Simulation summary

r2SCAN+U+rVV10 run on VCl₃·6H₂O (P2₁/c, #14) finished: C11 = 36.7 GPa, C12 = 17.2 GPa, C13 = 16.8 GPa, C22 = 33.7 GPa, C23 = 14.0 GPa, C33 = 29.1 GPa
DFT-r2SCAN run on CoSi (C2/m, #12) finished: C44 = 97.3 GPa, C55 = 146 GPa, C66 = 137 GPa, C15 = -33.2 GPa, C25 = 16.1 GPa, C35 = -22.1 GPa
DFT-r2SCAN run on Mg3Pt2 (Immm) finished: C11 = 174 GPa, C12 = 77.0 GPa, C13 = 64.1 GPa, C22 = 238 GPa, C23 = 55.9 GPa, C33 = 127 GPa
r2SCAN+rVV10 run on (NH4)4P2O7 (C2/c) finished: C46 = -2.1 GPa
r2SCAN+rVV10 run on Sb₃AsS₆ (P2₁/m, #11) finished: C44 = 2.3 GPa, C55 = 10.7 GPa, C66 = 21.7 GPa, C15 = 8.0 GPa, C25 = 6.4 GPa, C35 = 0.4 GPa
DFT-r2SCAN run on Zr₄C₃P (R3̄m, #166) finished: C11 = 386 GPa, C12 = 104 GPa, C13 = 112 GPa, C33 = 376 GPa, C44 = 159 GPa, C14 = -14.9 GPa
r2SCAN+rVV10 run on Ba5As2O2 (Ima2) finished: C44 = 23.5 GPa, C55 = 16.0 GPa, C66 = 19.5 GPa
DFT-r2SCAN run on Ti7P4 (C2/m) finished: C44 = 117 GPa, C55 = 93.1 GPa, C66 = 111 GPa, C15 = -8.5 GPa, C25 = 9.4 GPa, C35 = 13.9 GPa